Calculated properties

PBE0 run on Tl₄Nb₂S₁₁ (space group P1̄) finished: calculated band gap Eg = 2.8 eV